## K₃Al₂As₃ (potassium aluminum arsenide) [F-43m], (100) surface, another cut
r2SCAN+rVV10 results
surface energy: 0.37 J/m2

## RbGaF4 [Pmmn]
r2SCAN results
calculated band gap: 6.61 eV

## BaAlSi (barium aluminum silicide) [P-6m2], (10-11) surface
RPBE results
barrier to splitting gaseous NH3 in RPBE: 0.48 eV
barrier to splitting adsorbed NH3 in RPBE: 0.95 eV
transition-state energy for splitting NH3 in RPBE: 0.48 eV
adsorption energy of whole NH3 in RPBE: -0.48 eV
energy of NH3's fragments side by side in RPBE: -0.49 eV

## O-bridged dimer structure HO–Si(NH)–O–Si–NH₂
PBE results
strain and crowding energy: 0.54 eV per dimer
ionisation energy: 3.90 eV